Calculations on a (0001)-oriented surface of ordered Ga0.75Al1.25O3 (R3c, no. 161) with r2SCAN meta-GGA yield a surface energy per unit area of 1.67 J/m².